{"formula": "SnNbO4 (401) surface", "sg": "Cm", "xc": "DFT (r2SCAN)", "surface energy [J m-2]": 0.72}
{"formula": "zircon-type ZrSiO4", "xc": "DD-RSH-CAM with spin-orbit coupling", "calculated bandgap difference (lowest direct − fundamental, DD-RSH-CAM) [eV]": 0.33}
{"formula": "RbGe3As3", "sg": "Pnma", "xc": "DFT (r2SCAN)", "ρ_calc [g cm⁻³]": 4.52, "energy relative to competing phases [meV per atom]": -9, "cohesive energy [eV/atom]": 3.26}
{"formula": "LiV3O8", "sg": "P21/m", "xc": "DFT (r2SCAN)", "E_f [eV/atom]": -2.50}
{"formula": "K5AuP2", "sg": "P63/mmc", "xc": "r2SCAN+rVV10", "ρ_calc [g cm⁻³]": 2.99, "energy relative to competing phases [meV per atom]": -20, "cohesive energy [eV/atom]": 2.43}
{"formula": "Hf2AuAl3 (10-14) surface", "sg": "R-3m", "xc": "DFT (r2SCAN)", "surface energy [J m-2]": 1.89}
{"formula": "La9Al5S21", "sg": "R3", "xc": "r2SCAN+U ΔSCF, scaled to measurement", "estimated position of the lowest-energy 4f–5d absorption of trivalent cerium [eV]": 2.80}
{"formula": "cubic pyrochlore Cd2Nb2O7", "xc": "r2SCAN+rVV10", "modulus of elasticity in shear [GPa]": 87, "elastic modulus (E) [GPa]": 223}